crystal & space group & system & theory & remark & result \\
\hline
CaMg5La4 & P2/m & - & PBEsol & - & mean nearest-neighbour (NN) distance of calcium for a coordination number of 12 3.434 Å; mean nearest-neighbour (NN) distance of magnesium for a coordination number of 12 3.426 Å \\
monoclinic Cu2Ga2SeTe3 & C2, no. 5 & biaxial ε∥ = -3.6%, (001) plane & PET-OMat-S (machine-learned potential) & - & volume 26 A^3/atom \\
monoclinic AsNO & Cc, no. 9 & - & LDA & - & volume 14 A^3/atom \\
tetragonal Cs2AgCl7 & I4/mmm, no. 139 & - & r2SCAN & - & lowest Γ-point phonon frequency excluding acoustic modes (imaginary reported as negative) 36.00 1/cm \\
hexagonal VFeSb & P6_3/mmc, no. 194 & +3% [1-100] uniaxial strain, lateral dimensions fixed & WC & doubtful & largest single-site spin moment (m_max) 0.001 μB; spin polarisation near the Fermi level 16.58 % \\
Al5AsSb4 & R3m & -2.4% biaxial strain in the (0001) plane & HSE06 & - & theoretical band gap Eg 1.2 eV \\
orthorhombic CdCuSb2 & Amm2, no. 38 & - & MS-PBEl & - & density of electronic states g(E) within roughly 0.2 eV on either side of the Fermi level 0.330 states/eV per atom; mean magnitude of the group velocity on the Fermi surface 10.13 10⁵ m/s \\
Rb2PdO2 & Cmc21 & - & r2SCAN & - & E_f -1.1 eV per atom \\
rhombohedral PrYO2 & R-3m, no. 166 & - & PBEsol & - & net magnetization 0.5 Bohr magnetons per atom \\
Sr2Ge & Fm-3m & -0.5% uniaxial strain along [111] & AM05 & - & theoretical band gap Eg 0.5 eV \\
trigonal Ge3S3Se2Te & P3m1, no. 156 & - & r²SCAN+rVV10 & - & volume 22 A^3/atom \\
cubic perovskite CsCaBr3 & Pm-3m & -0.5% uniaxial strain along [001] & PBEsol & - & volume 36 A^3/atom \\